Calculated properties

Pb2SnS3 [P-3m1], neutral Sn vacancy, 24-atom cell | PBE | computed occupied-unoccupied gap 0.000 eV
ordered Mg0.6Zn0.4O [R-3m], F_O center (next to 6 Mg), 20% F substitution | PBE+D3(BJ) | computed occupied-unoccupied gap 0.000 eV
ZrGeTe [P4/nmm], Hf_Zr center, 25% Hf substitution | WC | computed occupied-unoccupied gap 0.000 eV
ordered Sc0.875Al0.125N [C2/m], S_N center (site 2 of 4), 1/16 substitution | PBEsol | computed occupied-unoccupied gap 0.000 eV
YSc4N5 [C2/m] | PBE | computed occupied-unoccupied gap 0.044 eV
RuAl2 [Fddd], V_Al (q = 0) center, supercell size: 24 atoms | r2SCAN | computed occupied-unoccupied gap 0.000 eV
GeBi2Sb2Te7 [P3m1], Te_Bi (q = 0) center (site 2 of 2), supercell size: 36 atoms | LDA | computed occupied-unoccupied gap 0.000 eV
Y2Sc2AlN5 [R3m], S_N center (next to 6 Y), 1/15 substitution | PBEsol | computed occupied-unoccupied gap 0.000 eV